Simulation summary

Formula	Space group	System	Functional	Remark	Result
WO(C6H6) on the (110) surface of tungsten	-	-	r2SCAN+rVV10//rev-vdW-DF2	the same calculation in rev-vdW-DF2 missed its lab check; an adsorbate's ring lies on the surface, and has nearly left its metal	ΔE_f [W(s), CH4(g), H2O(g), H2(g) reference] 3.77 eV
the reaction Al(N(CH3)2)2* → Al(N(CH3)2)* + N(CH3)2* on Al/Rh-terminated RhAl(110) precovered with 11.9 Al per nm²	-	1.01 nm² cell	rev-vdW-DF2	this method puts whole depositions too far uphill	energy of reaction with all species adsorbed separately -0.30 eV
amorphous-phase In2O3	-	O atom (bonded to 3 In at 2.11 Å), melt-quench model no. 6, without defects	r2SCAN with semicore states	such values missed their lab check; a learned potential made the glass	¹⁷O quadrupole coupling constant (C_Q) 5.95 MHz
the reaction Ni(Me-amd)2* + H* → Ni(Me-amd)* + HMe-amd* on Al-terminated Ni2Al3(10-11)	-	HMe-amd: N,N'-dimethylacetamidine, Me-amd: N,N'-dimethylacetamidinate	rev-vdW-DF2	this method puts whole depositions too far uphill	energy of reaction with all species adsorbed separately -0.62 eV
product complex (PC) for the ligand exchange WHCl4(g) + AlH3(g) → WH2Cl3(g) + AlH2Cl(g)	-	total electron spin 1/2	r2SCAN-D4//ωB97X-D3(BJ) (ωB97X-V for some structures)	not checked against measurements; strong spin-orbit coupling is left out	H_rel (298 K, separated reactants as zero) -228.9 kJ mol⁻¹
β-Si3N4	P63/m, hexagonal	pair made of a substitutional B impurity at the Si site and a substitutional Hf impurity at the Si site, charge 0, spin 1/2, about Cs symmetry, nucleus: Hf with 5 N at 1.97 to 2.62 Å, part of the defect, 2.04 Å from the atom with the most spin	HSE	the isotropic part lacks core polarization	smallest-magnitude principal value of the ¹⁷⁷Hf hyperfine tensor -16.1 MHz; ¹⁷⁷Hf HFC principal value A_ii (second largest in magnitude) -29.9 MHz; principal component of A(¹⁷⁷Hf) with the largest absolute value -30.8 MHz
atomic H adsorbed on Ru(0001) precovered with 1.3 hfac per nm²	-	1.59 nm² cell, hfac: hexafluoroacetylacetonate	rev-vdW-DF2	this method missed its lab check on clean surfaces	H2(g)-referenced formation energy -0.61 eV
CH3CHI* on PhEt-covered Mo(110) (1.7 PhEt nm⁻²)	-	1.75 nm² cell, PhEt: ethylbenzene	r2SCAN+rVV10//rev-vdW-DF2	the same calculation in rev-vdW-DF2 missed its lab check on clean surfaces; an adsorbed state may be short-lived; the search may have missed a lower arrangement of the layer	formation energy w.r.t. CH4(g) + HI(g) + H2(g) 2.58 eV
alpha-Al2O3	-	pair made of a substitutional Ga impurity at the Al site and an O vacancy, μ_tot(q = 0) = 0 μB, μ_tot(q = -1) = 1 μB	r²SCAN	such values missed their lab check	energy released on relaxing charge state 0 from the equilibrium geometry of charge state -1 to its own 1.58 eV; Huang–Rhys factor S for relaxation in charge state 0 from the geometry of charge state -1 35; effective vibrational energy ħΩ of the charge 0 state along the 0/-1 configuration coordinate 37 meV; energy released on relaxing charge state -1 from the equilibrium geometry of charge state 0 to its own 1.41 eV; Huang–Rhys factor S for relaxation in charge state -1 from the geometry of charge state 0 32; effective vibrational energy ħΩ of the charge -1 state along the 0/-1 configuration coordinate 36 meV
(-111) surface of monoclinic HfO2, hydroxylated with 2.3 terminal and 2.3 bridging OH groups per nm², after exchange of OH for Br at 0.8 per nm²	-	recoil ejection of Br from the surface, topmost Br, bonded to 3 Hf atoms of the slab, initial velocity along the outward normal, 1.31 nm² supercell, T = 0 K	RPBE on r2SCAN geometries	not checked against measurements	neutral Br removal energy at frozen geometry 4.50 eV
bare Ag(111) surface	-	ordered monolayer of the alkyne C10H18 (R-C≡CH → RCC* + ½ H2, R = octyl), Γ = 3.97 molecules nm⁻², 2/cell	rev-vdW-DF2	this kind of calculation missed its lab check; such tilts were far too large	average chain tilt angle with respect to the surface normal 48 deg
Ni(Me-amd)2 adsorbed on Ni/Si-terminated NiSi(111) precovered with 3.9 I per nm²	-	1.54 nm² cell, Me-amd: N,N'-dimethylacetamidinate	RPBE//rev-vdW-DF2	the same calculation in rev-vdW-DF2 missed its lab check on clean surfaces; the surface itself rearranges; the layer rearranges into a higher form than its reference, and a lower one may exist; an adsorbed state may be short-lived; it may split as it lands	adsorption energy ΔE_ads (exothermic negative) -0.22 eV; coverage-induced change in adsorption energy from the clean surface (positive if weaker) 2.13 eV
CoSi	P213	free-standing 0.66 nm thick (100) film, 12 atomic layers, both faces Co/Si-terminated and cut 0.87 Å above the next Co/Si layer, with 5.2 Cl atoms/nm² adsorbed in an ordered layer on the top face, 300 K, current along the more conductive in-plane <100> axis	RPBE on rescaled r2SCAN geometries	not checked against measurements; a lower magnetic state may have been missed; functionals differ widely on its moments; for the clean film: very sensitive to the Fermi level	ballistic conductance normalized to the clean-film value in the same crystallographic direction 0.910
surface reaction RhCl(CO)2(ads) + BH2(ads) → Rh(CO)2(ads) + BH2Cl(ads) on Rh(100)	-	-	rev-vdW-DF2	this method puts whole depositions too far uphill	energy of reaction with all species adsorbed separately 0.70 eV
aqueous F⁻/NH4⁺ cleavage of the Ge–Ge bond in Ge(GeH3)2(OH)–GeH3, a cluster model for germanium	-	1 M pre-complexed etchant, +3 explicit H2O, direct reaction, no adduct formed	ωB97M-V/SMD//B3LYP-D4	this method missed its lab check; the change with temperature is unreliable; ωB97M-V's barriers for Ge and SiGe are far above those from measured etch rates	largest free energy barrier at 80 °C measured from the reactants or any preceding minimum 141.5 kJ mol⁻¹; log10 k (Eyring, per bond, k in s⁻¹, 80 °C, 1 M preassociated etchant) -8.1
C54 TiSi2 (131) twin boundary with Al substituting for Ti	-	2.74 solutes/nm², a < b < c setting	r2SCAN + Landauer transport	this method missed its lab check on pure metals' clean boundaries; may not be converged	excess specific resistance relative to the clean boundary 0.090 fΩ m²; RA product 2.03 fΩ m²; mean electron reflectance 55.9 %; G/A (Landauer) 0.2751 ×10¹⁵ S/m²